Si (Fd-3m), W on Si's site at the 30° Shockley partial, Burgers vector 1/6⟨112⟩, line along ⟨110⟩, glide plane (111), core structure: glide set, with its core atoms paired along the line, one defect per 15.4 Å of line
functional: r2SCAN
distance from W to its nearest atom (in the bulk, charge 0): 2.44 Å
Löwdin charge of W (in the bulk, charge 0): 0.45 e
Hirshfeld moment of W (in the bulk, charge 0): 1.46 μB
relaxation volume (in the bulk, charge 0): 6.2 Å³